First-principles data

compound	space group	system	functional	result
HfTi3O8	C222	-	PET-MAD-S 1.6 (machine-learned potential)	atomic volume 12.0 Å^3/atom
monoclinic KRbAl$_2$Se$_4$	No. 6	at the lattice parameters of KRbAl$_2$S$_4$	r2SCAN	mean NN distance 2.607 Å; ⟨d⟩ from the Se site to its 2 NNs 2.367 Å